DFT results

At the r2SCAN meta-GGA level, an In atom (bonded to 6 O; 2.65 Å from the defect) at interstitial H (charge -1; as a hydroxyl; nearest metals Ga at 2.2 Å, In at 2.6 Å, In at 2.6 Å, Zn at 2.9 Å and In at 3.4 Å) in a-InGaZnO₄ (cooling rate 270 K/ps) (remark: not checked against measurements; a learned potential made the glass; it may ionize in a larger cell; metals trap two of the electrons, and in HSE06 such forms are almost never as stable as charge +1; without the cell's charged background, about 0.2 eV higher per unit of positive charge; with the core hole its sign may differ) shows an In 1s binding energy shift without final-state effects, relative to the In average in the defect-free film of -0.11 eV and an In 1s binding energy shift without final-state effects, relative to the same atom in the absence of the defect of 0.02 eV.

According to rev-vdW-DF2, a bilayer of MoSSe (S-Mo-Se from the bottom) on WSe2 sliding from AbA BaB to AbA CbC stacking (stacking sequence read from the bottom up, capital letters denote anions, lattice-matched by strain) (remark: not checked against measurements) has a lattice parameter of 3.263 Å, a change in the electrostatic potential step (top vacuum minus bottom vacuum) of -20.8 mV and a magnitude of ΔP_2D/2 on switching (out-of-plane dipole per unit area) of 0.092 pC/m.

According to rev-vdW-DF2, the surface reaction CO₂_ads → CO_ads + O_ads on TiN(100), N/Ti termination (remark: this method missed its lab check) has an activation energy from the adsorbed reactant of 0.63 eV and an apparent activation barrier, referenced to the gas-phase reactant of -0.25 eV.

At the LAK on r2SCAN geometries level, an In atom (bonded to 5 O; 3.86 Å from the defect) at interstitial H (charge +1; as a hydroxyl; nearest metals Zn at 2.3 Å, Zn at 2.4 Å, In at 2.7 Å, In at 2.8 Å and Ga at 2.9 Å) in amorphous multicomponent oxide with In, Ga and Zn cations in a mole ratio of 4:2:3 (remark: such values missed their lab check, which had only other elements; a learned potential made the glass; the structure isn't a minimum in HSE06; includes a lasting rearrangement of the glass) shows a ¹¹⁵In quadrupole coupling C_Q (eQV_zz/h) of 115 MHz.

At the transition-state theory on ωB97M-V//r2SCAN+rVV10 level, the reaction O-H* + Ru(C6H6)(chd) → O-Ru(C6H6)(chd·H)* (Ru(C6H6)(chd) = (benzene)(1,3-cyclohexadiene)ruthenium) at a full inhibitor layer of acetic acid (bound by AcOH + OH* → C2H3O2* + H2O; 0.7 per nm²) on methylated a-SiO₂ (SiOCH model) with 2.8 Si-CH₃ and 1.4 OH per nm² (cell footprint 1.45 nm², gas pressure set to 10 Pa) (remark: not checked against measurements; a spectator ligand has slipped on or left its metal; from a constrained structure, not a true saddle; one patch of a glass that a learned potential made; the product can fall back, so it assumes a further step that takes 1 s; the slab may have a lower form; with estimated vibrations) shows a log10(r_net / s⁻¹) per site at 150 °C, competing reactions neglected of -24.4, a log10(r_net / s⁻¹) per site at 250 °C, competing reactions neglected of -22.7 and a log10(r_net / s⁻¹) per site at 350 °C, competing reactions neglected of -21.6.

At the r2SCAN + Boltzmann transport with a constant mean free path level, BaPdGe3 [I4mm] (r2SCAN structure) (remark: not checked against measurements) shows a Δρ⊥/ρ0 (orbital, averaged over three axes, Bλ = 100 T·nm) of 1.5 %, a Δρ⊥/ρ0 (orbital, averaged over three axes, Bλ = 1000 T·nm) of 43 %, a relative resistivity change from orbital motion in a longitudinal magnetic field, averaged over three axes at Bℓ = 100 T nm of 0.72 % and a relative resistivity change from orbital motion in a longitudinal magnetic field, averaged over three axes at Bℓ = 1000 T nm of 15 %.

According to HSE06-D3//r2SCAN+rVV10, SiMe3(NHSiMe3) adsorbed on Si(100)-(2×1), with one H on each dimer atom (associative (non-dissociative) adsorption at 0.85 nm⁻²) (remark: not checked against measurements) has an adsorption energy (negative if bound) of -0.64 eV.

According to r2SCAN+rVV10, the reaction Ru(C6H6)(chd) → C12H13Ru* + H* (by C-H scission, and then H2O leaves to the gas, taking the surface's OH with it; Ru(C6H6)(chd) = (benzene)(1,3-cyclohexadiene)ruthenium) on Cu₂O(100) model of the Cu native oxide, with 5.6 bridging OH sites per nm² (1.43 nm² of surface per supercell) (remark: this method missed its lab check on barriers; a lower path may exist) has an energy barrier with respect to the adsorbed state of 1.58 eV and an ETS relative to the separated reactants of 0.59 eV.

At the r2SCAN-D4//ωB97X-D3(BJ) level, the reactant complex for gas-phase oxidative addition of HCl to CuI to give CuHClI (S = 0) (remark: not checked against measurements) shows a relative enthalpy at 298 K (vs. separated reactants) of -86.7 kJ mol⁻¹.

According to PW6B95-D3(BJ)//ωB97X-D3(BJ), the gas-phase reaction Al(CH3)3 + Si(OH)(OSiH3)3 → Al(OSi(OSiH3)3)(CH3)2 + CH4 (second reactant: a molecular model of a lone silanol; surface modeled: silica) (remark: not checked against measurements) has a 298 K activation enthalpy for the singlet channel measured from the separated-reactant asymptote of -36.1 kJ mol⁻¹.

At the ωB97M-V//ωB97X-D3(BJ) level, the gas-phase dissociation SnMe3(OiPr) → SnMe3 + OiPr (remark: not checked against measurements) shows a bond cleavage energy at 0 K of 3.57 eV.

At the r2SCAN meta-GGA level, an O atom (of a hydroxyl; neighbours Zn at 1.98 Å (which has 3 O), In at 2.18 Å (5 O), Zn at 2.21 Å (5 O); H at 1.012 Å; 1.01 Å from the defect) at an O vacancy holding two H (charge +2; as one H on metal and a hydroxyl; the missing O was bonded to 1 In and 3 Zn; nearest metals Zn at 1.9 Å, Zn at 1.9 Å, In at 2.4 Å, Zn at 2.5 Å and Zn at 3.0 Å) in amorphous ternary oxide containing indium and zinc in a mole ratio of 1 to 3 (remark: such values missed their lab check; a learned potential made the glass) shows a C_Q (e²qQ/h) of ¹⁷O of -4.10 MHz and an EFG asymmetry parameter η of 0.59.

At the HSE06 hybrid DFT level, arsenic at an interstitial site in GeSi₃ [P-4m2, tetragonal] (chemically ordered alloy) (remark: a lower state may be missing; a charge may not be stable; this method missed its lab check on levels) shows a zero-phonon line (ZPL) for hole capture at q = 0 of 0.47 eV and a reorganization energy for hole capture by the q = 0 defect of 0.33 eV.

At the r2SCAN+rVV10 level, wurtzite Al0.67Sc0.33N with Zn on 4.17% of the cation sites and O on 4.17% of the anion sites (stress-free, one quasi-random Al30Sc16Zn2N46O2 cell) shows an open-circuit LA velocity along c, vL^D of 8.55 km s⁻¹.

According to HSE06 hybrid DFT, oxygen vacancy defect in an amorphous HfO₂ capacitor with top and bottom Ru(0001) electrodes (site in the amorphous HfO₂ film with 3 Hf bonds, 5.2 Å from the electrode's outermost plane at interface 2, 10.5×10¹³ cm⁻²) (remark: one site in one model; run without spin) has a stable charge state for EF at the electrode Fermi level of 2 e, a number of electrons the electrode gains from the defect, from Bader analysis of 0.80 and a shortest Hf–Hf interatomic distance across the vacancy of 3.43 Å.

According to r2SCAN meta-GGA, a Ga atom (bonded to 4 O; 3.59 Å from the defect) at interstitial H (charge +1; as a hydroxyl; nearest metals Zn at 2.2 Å, Zn at 2.4 Å, Ga at 2.4 Å, Zn at 2.5 Å and Zn at 2.5 Å) in amorphous In-Ga-Zn oxide (In:Ga:Zn = 1:3:2) (remark: such values missed their lab check; a learned potential made the glass) has a ⁷¹Ga QCC (C_Q) of -13.3 MHz and an EFG asymmetry parameter η of 0.82.

According to r2SCAN+rVV10, a free-standing β-Ga₂O₃ (100) slab (C2/m phase) with 3 cation layers (indices based on a 12.2 × 3.0 × 5.8 Å unit cell, bare surfaces) (remark: not checked against measurements) has a specific surface energy (mean of both faces) of 1.17 J/m^2, an energy relative to the bulk β (C2/m) phase of 429.0 meV per cation and a size of the vacuum-level shift from one face to the other of 2.05 eV.

According to HSE06 hybrid DFT, interstitial As in MgO [Fm-3m] (remark: this charge state isn't settled) has a closest arsenic–oxygen distance, charge state +3 of 1.77 Å, a closest arsenic–oxygen distance, charge state +1 of 1.98 Å and a closest arsenic–oxygen distance, charge state -1 of 1.78 Å.

According to r2SCAN meta-GGA, interstitial F in RuAl [Pm-3m] has a point-defect relaxation volume from a 216-site supercell calculation of 15.1 Å³, a separation between the defect atom and its nearest Al neighbour of 1.89 Å and a net atomic charge of the F defect atom from Bader analysis of -0.97 e.

According to PBEsol + defect scattering theory, a substitutional ruthenium impurity at the aluminum site in Al₃Ni₂ [P-3m1, trigonal] (Al (1a) site) (remark: not checked against measurements; it's magnetic in only some functionals) has a Δρ0,avg/c in the dilute limit of 55.4 μΩ cm per at.%.

According to r2SCAN meta-GGA, a boron–magnesium defect pair (B_Ga–Mg_Ga) in wurtzite gallium nitride [P6₃mc, hexagonal] (charge state -1) (remark: such values missed their lab check, which had only other elements) has a defect-induced change in the 2p binding energy of one gallium atom 2.6 Å from the center of the defect (initial-state model, relative to the perfect crystal) of -0.35 eV, an initial-state Ga 2p core-level binding energy shift relative to the pristine crystal, averaged over 2 atoms at 2.7 Å from the defect center (lower value of 2 inequivalent site types at that distance) of -0.41 eV, an initial-state Ga 2p core-level binding energy shift relative to the pristine crystal for an atom 2.7 Å from the defect center (higher value of 2 inequivalent site types at that distance) of -0.34 eV, an initial-state Ga 2p core-level binding-energy shift relative to the perfect crystal, averaged over 2 atoms 3.6 Å from the defect center of -0.48 eV, an initial-state Ga 2p core-level binding-energy shift relative to the perfect crystal, averaged over 3 atoms 4.1 Å from the defect center of -0.20 eV and an initial-state Ga 2p core-level binding-energy shift relative to the perfect crystal, averaged over 2 atoms 4.2 Å from the defect center of -0.48 eV.

According to HISS + transition-state theory with r2SCAN prefactors, a V_O filled by one H in amorphous Ga-Zn-O, Ga:Zn = 2:1 (per-site values, averaged) (remark: a learned potential made the glass; not checked against measurements) has a common logarithm of the jump frequency in s⁻¹, lowest-barrier step from H on a metal to a hydroxyl group, charge +1, 100 °C of -7.1, a common logarithm of the jump frequency in s⁻¹, lowest-barrier step from H on a metal to a hydroxyl group, charge +1, 250 °C of -1.4 and a common logarithm of the jump frequency in s⁻¹, lowest-barrier step from H on a metal to a hydroxyl group, charge +1, 400 °C of 1.9.

At the DFT-LDA level, Pca2₁ ZrO₂ with 6.25% Sr on cation sites, compensated by vacancies on 3.12% of O sites (stress-free, single Zr₃₀Sr₂O₆₂ special quasirandom structure, collective polarization reversal through the Pbcm intermediate with oxygen crossing the cation planes) (remark: not checked against measurements) shows a ferroelectric switching energy barrier of 119.7 meV per formula unit, a ΔE between final and initial polarization states, E_final − E_initial, with dopants kept on their original sites of 0.0 meV per formula unit and a Ps along c (ΔP/2) of 62.7 μC/cm2.

According to r2SCAN ΔSCF on r2SCAN+rVV10 geometries, an O atom (bonded to 3 Mo of the surface) of the adsorbed product of the step OMe* → O* + CH3* (earlier: OMe is adsorbed alone) on uncovered (110) face of molybdenum (adsorbed at a surface density of 0.89 × 10¹⁴ per cm²) (remark: not checked against measurements; the product may have lower forms) has a core-level O 1s binding-energy shift (relative to O bonded to H and C in gaseous MeOH, after adding the adsorbate-free surface's work function) of -4.20 eV, an initial-state part of the O 1s shift (relative to O bonded to H and C in gaseous MeOH, after adding the adsorbate-free surface's work function) of 1.19 eV and a final-state (screening) part of the O 1s shift (relative to O bonded to H and C in gaseous MeOH, after adding the adsorbate-free surface's work function) of -5.39 eV.